Simulation summary

α-cristobalite SiO2(101) slab bearing 4.9 NH2 per square nanometer of surface, band of the rock of CH3 bonded to Si (the 2nd highest in wavenumber of 3 such; 2 modes per cell) at the reacting site after the step N-H* + SiMe3(NMe2) → N-SiMe3* + HNMe2, computational cell 1.6 nm² in area by r2SCAN+rVV10 (remark: not checked against measurements; one of several forms of this termination; the product may have lower forms) -> infrared intensity per cell for polarization perpendicular to the surface 3.4 km/mol
p(2×2) buckled-dimer reconstruction of clean Si(100), band of the symmetric C-H stretch of CH2 bonded to C and N (the higher in wavenumber of 2 such; one mode per cell) at the reacting site after the step Hf(NEtMe)4 → Hf(NEtMe)3* + NEtMe*, computational cell 1.2 nm² in area by DFT (PBEsol) (remark: not checked against measurements; the product may have lower forms) -> infrared intensity per cell for polarization perpendicular to the surface 1.1 km/mol